Computed values

1. hafnium zirconate (space group Pc), Pt dopant on a Hf site (Pt_Hf), polar orthorhombic polymorph, (001) planes occupied alternately by hafnium and zirconium, defect with net charge -1, electron spin 1/2 and symmetry close to C1: PBEsol on HSE06 geometries combined contribution of all hafnium atoms to the net spin magnetisation 0.01 electrons, combined contribution of all oxygen atoms to the net spin magnetisation 0.39 electrons, combined contribution of all platinum atoms to the net spin magnetisation 0.59 electrons, combined contribution of all zirconium atoms to the net spin magnetisation 0.02 electrons
2. hafnium dioxide (space group Pca21), complex of the O vacancy and a Sc dopant on a Hf site (V_O–Sc_Hf), S = 1/2 center of charge +2 and roughly C1 symmetry, on the O site coordinated by 3 Hf at 2.10 Å on average: DD-PBE0 on HSE06 geometries (remark: the electron may be partly the host's own) combined contribution of all hafnium atoms to the net spin magnetisation -0.03 electrons, combined contribution of all oxygen atoms to the net spin magnetisation 1.03 electrons, combined contribution of all scandium atoms to the net spin magnetisation -0.01 electrons
3. zircon-type hafnium(IV) silicate, Sc dopant on a Hf site (Sc_Hf), spin-1 center in the +1 charge state, symmetry close to C1: PBEsol on HSE06 geometries (remark: a lower, rearranged state exists) combined contribution of all hafnium atoms to the net spin magnetisation -0.03 electrons, combined contribution of all oxygen atoms to the net spin magnetisation 2.06 electrons, combined contribution of all scandium atoms to the net spin magnetisation -0.01 electrons, combined contribution of all silicon atoms to the net spin magnetisation -0.02 electrons